| formula | symmetry | case | method | remark | result |
|---|---|---|---|---|---|
| PdSn4S3 | Pm | - | r²SCAN+rVV10 | - | interlayer spacing in the crystal 11.49 angstrom; shortest distance between atoms in adjacent layers 3.39 angstrom |
| TaCsB₂O₆ | Pmn2₁, No. 31 | B-site Be, at the allowed chemical potentials that minimize its formation energy | r²SCAN with HSE06 band edges | further charges may be stable | defect formation energy E^f for a mid-gap Fermi level 0.82 eV |